Computed values

When a lone In adatom at a square-microfaceted A step on Cu(111) is calculated with transition-state theory on RPBE with r²SCAN+rVV10's prefactor (remark: the same calculation in r2SCAN+rVV10 missed its lab check on barriers; the prefactor is assumed, and may be tenfold off), the step-edge exchange rate per path for adatom descent at 25 °C is 140000 s⁻¹, the step-edge exchange rate per path for adatom descent at 100 °C is 3.3e+06 s⁻¹, the step-edge exchange rate per path for adatom descent at 250 °C is 1.2e+08 s⁻¹ and the step-edge exchange rate per path for adatom descent at 400 °C is 8.6e+08 s⁻¹. We ran transition-state theory on r²SCAN+rVV10 with PBEsol's prefactor on an adsorbed Sn monomer at a type-B step (triangular microfacet) on Ti(0001) (remark: this method missed its lab check on barriers; the adatom is metastable, as it's lower once it enters or rearranges the surface; the prefactor is assumed, and may be tenfold off; only a scale, as the barrier is under 3 kT) and found that its step-edge exchange rate per path for adatom descent at 25 °C is 1.7e+11 s⁻¹, its step-edge exchange rate per path for adatom descent at 100 °C is 2.7e+11 s⁻¹, its step-edge exchange rate per path for adatom descent at 250 °C is 4.8e+11 s⁻¹ and its step-edge exchange rate per path for adatom descent at 400 °C is 6.5e+11 s⁻¹. We ran transition-state theory on PBEsol with r²SCAN+rVV10's prefactor on a lone Mg adatom at a square-microfaceted A step on Al(111) (remark: the same calculation in r2SCAN+rVV10 missed its lab check on barriers; the prefactor is assumed, and may be tenfold off) and found that its step-edge exchange rate per path for adatom descent at 25 °C is 2.1e+10 s⁻¹ and its step-edge exchange rate per path for adatom descent at 100 °C is 4.9e+10 s⁻¹. We ran transition-state theory on PBEsol with r²SCAN+rVV10's prefactor on a single Ti adatom at a close-packed step of Ag(100) (remark: the same calculation in r2SCAN+rVV10 missed its lab check on barriers; the adatom is metastable, as it's lower once it enters or rearranges the surface; the prefactor is assumed, and may be tenfold off) and found that its step-edge exchange rate per path for adatom descent at 25 °C is 5.5e+07 s⁻¹, its step-edge exchange rate per path for adatom descent at 100 °C is 5.3e+08 s⁻¹, its step-edge exchange rate per path for adatom descent at 250 °C is 7e+09 s⁻¹ and its step-edge exchange rate per path for adatom descent at 400 °C is 2.9e+10 s⁻¹.